1. polar orthorhombic (Pca21) Hf0.5Zr0.5O2 with Lu on 6.25% of the cation sites and compensating vacancies on 1.56% of the O sites, stress-free, one quasi-random Hf15Zr15Lu2O63 cell: r²SCAN+rVV10 (remark: not checked against measurements) mean optical permittivity 4.83
2. amorphous InGaZnO4 generated with a cooling rate of 270 K/ps, In atom (with a share of the trapped electrons; neighbours O at 2.08, 2.13, 2.21 and 2.30 Å; nearest metal Zn at 2.96 Å; 1.92 Å from the defect) at an O vacancy (charge 0; the missing O was bonded to 2 In and 2 Zn; nearest metals Zn at 1.7 Å, In at 1.9 Å, In at 2.1 Å, Zn at 2.6 Å and Zn at 3.2 Å): HSE06 on r²SCAN geometries (remark: such values missed their lab check, which had only other elements; a learned potential made the glass) quadrupole coupling C_Q of ¹¹⁵In 262 MHz, field-gradient asymmetry η 0.41
3. gaseous AlMe(NHtBu)⁺, singlet, cation of: (tert-butylamido)(methyl)aluminium: ωB97X-D3(BJ) Hirshfeld charge on the Al atom 0.78 e, Hirshfeld charge on the methyl ligand -0.01 e, Hirshfeld charge on the tert-butylamido ligand 0.23 e
4. isolated system of one neutral nickel atom and one neutral thallium atom, lowest electronic state found, head-on collision, by centre-of-mass energy: scalar-relativistic ωB97M-V (remark: not checked against measurements) distance of closest approach (at 300 eV) 0.896 Å, distance of closest approach (at 1000 eV) 0.664 Å, distance of closest approach (at 3000 eV) 0.4883 Å
5. second transition state of Ga-N bond breaking during aqueous etching of GaN with HF (modeled by the GaCl2(H2O)-NH2 cluster), 3 further explicit waters, etchant at 1 mol/L, a path on which the metal first binds the new group; at this point: Ga-N breaks and H transfer: ωB97M-V/SMD//B3LYP-D4 Ga-N Wiberg bond order (bond to the leaving group) 0.12, intrinsic atomic orbital charge on the central Ga 1.07 e, intrinsic atomic orbital charge on the leaving N -0.84 e
6. polar orthorhombic (Pca21) Hf0.5Zr0.5O2 with Al on 6.25% of the cation sites, compensating vacancies on 1.56% of the O sites and uncompensated vacancies on 3.12% of the O sites, stress-free, one quasi-random Hf15Zr15Al2O61 cell, uniform polarization reversal with oxygen crossing the cation planes, through Pbcm: r²SCAN+rVV10 mean travel of the anions relative to the cations 0.754 Å, effective charge of an anion over its travel -2.03 e
7. the reaction SiH3OC(CH3)(CHC(CH3)(O))* → SiH2OC(CH3)(CHC(CH3)(O))* + H* on Rh(111): optB88-vdW//rev-vdW-DF2 (remark: the same calculation in rev-vdW-DF2 missed its lab check; the path may rise further; the barrier may be far too high, as the path may not begin at the reactant's lowest pose; it probably has a faster way to split; only an estimate, as no saddle converged; a reactant or product has no intact minimum; further bonds break past the saddle) energy of the transition state relative to the gas-phase reactant -0.93 eV
8. La_Si in an amorphous-SiO2 stack between Ru(0001) electrodes carrying 1.1×10¹⁴ additional O per cm², 8.6 Å from the electrode's outer plane at interface 1, in the amorphous SiO2, at a site bonded to 4 O, 10.5×10¹³ per cm²: HSE (remark: one site in one model; includes a false magnetism of the electrode) charge state at the electrode's Fermi level -1 e, number of Bader electrons that the electrode gains from the defect -0.57, length of the La atom's shortest bond, to O 2.22 Å, Bader charge of the La atom 2.25 e